PBEsol gives NbPd in P4/mmm (remark: doubtful: the cell isn't fully relaxed) an atomic volume of 15.7 A^3/atom.
SevenNet-l3i5 (machine-learned potential) gives Mn5Fe2Ni7 in P4/mmm (biaxially strained by +1.2% in the (001) plane) an energy relative to the unstrained structure of 1.459 meV per atom and a direction-averaged in-plane stress σip (positive for tension) of 1.670 GPa.
LDA predicts that C6H8N8O8 in C2/m (6 GPa) has a hole effective mass mh* harmonically averaged over directions of 0.987 m0.
PET-OMat-S (machine-learned potential) gives SrCaNI in P-3m1 a Debye temperature from elastic constants of 282.8 K.